Simulation summary

Compound & Space group & Theory & Remark & Magnetization M [μ_B/atom] \\
\hline
Pd4Ba3K2O8 & Pm, #6 & r²SCAN & - & 0.00 \\
Ru2TiCrBa3RbO12 & Cmme, #67 & r²SCAN & the magnetic order is undecided & 0.15 \\
In6NiCo3 & Cm, #8 & r²SCAN & - & 0.00 \\
ScFe3O6 & Pna2_1, #33 & r2SCAN+U & - & 0.00 \\
Ni2Pd5Sb & I4/mmm & r²SCAN & - & 0.00 \\
La4CuP4O & P2/m & r2SCAN+rVV10 & - & 0.00 \\
Zn2Er & P6/mmm, #191 & r²SCAN & 4f moments left out & 0.00 \\
Mg3O5Te & P6_3mc, #186 & r2SCAN+rVV10 & - & 0.00 \\
Sr2FeAuS4 & Pmm2 & r²SCAN & - & 0.00 \\
FePd2Ga7 & I4/mmm & r²SCAN & the magnetic order is undecided & 0.22 \\
ZrGaBiO5 & P2_1/c, #14 & r2SCAN+rVV10 & - & 0.00 \\
AlGa2Zn2As3S2 & R3m, #160 & HSE06 & - & 0.00 \\